{"compound": "V3MoO6", "space_group": "R32", "method": "DFT-r2SCAN", "formation energy [eV per atom]": -2.43}
{"compound": "ScAlCO", "space_group": "P63mc", "method": "optB86b-vdW", "formation energy [eV per atom]": -1.86}
{"compound": "BaMg5O6", "space_group": "C2/m", "method": "DFT-r2SCAN", "formation energy [eV per atom]": -2.65}
{"compound": "IrSbS", "space_group": "Pca21", "method": "r2SCAN+rVV10", "formation energy [eV per atom]": -0.60}
{"compound": "WC-type NbN", "space_group": "P-6m2", "observed": "NbN (phase not stated): formation enthalpy -59 kcal/mol (298 K)", "method": "DFT-r2SCAN", "formation energy [eV per atom]": -1.33}
{"compound": "ThTc2Al10", "space_group": "Cmcm", "method": "DFT-r2SCAN", "formation energy [eV per atom]": -0.46}
{"compound": "Ta2Mo2O11", "space_group": "R-3m", "method": "r2SCAN+D4", "formation energy [eV per atom]": -2.58}
{"compound": "tetradymite-type Sb2Te2Se", "space_group": "R-3m", "method": "r2SCAN+D4", "formation energy [eV per atom]": -0.19}
{"compound": "MnCu8", "space_group": "I4/mmm", "method": "DFT-r2SCAN", "formation energy [eV per atom]": 0.00}
{"compound": "ZrHg", "space_group": "P4/mmm", "method": "rev-vdW-DF2", "formation energy [eV per atom]": -0.24}
{"compound": "ScMg2Rh3", "space_group": "P-3m1", "method": "DFT-r2SCAN", "formation energy [eV per atom]": -0.73}
{"compound": "Zr8C3O2", "space_group": "C2/m", "method": "DFT-r2SCAN", "formation energy [eV per atom]": -1.36}